Simulation summary

AlIn2P2As (P3m1) by PBE+D3 => polycrystalline transverse sound velocity 2.730 km/s, Debye temperature derived from elastic moduli 309.6 K
SnCu2S3 (Cm), ordered variant in Cm by PET-OMAD-S (machine-learned potential) => polycrystalline transverse sound velocity 1.861 km/s, Debye temperature derived from elastic moduli 232.4 K [measured: SnCu2S3 (phase not stated): Debye temperature 218 K]
CuTe (Fm-3m) by DFT (LDA) => polycrystalline transverse sound velocity 1.926 km/s, Debye temperature derived from elastic moduli 239.4 K
Al3PSb2 (Imm2) by DFT-PBEsol => polycrystalline transverse sound velocity 2.959 km/s, Debye temperature derived from elastic moduli 331.1 K